gaseous BBr3, name: boron tribromide
functional: G0W0@ωB97X-D3(BJ)//ωB97X-D3(BJ)
remark: not checked against measurements
binding energy of occupied level 6 (counted from the highest, with levels of like energy grouped): 24.6 eV
binding energy of occupied level 7 (counted from the highest, with levels of like energy grouped): 26.0 eV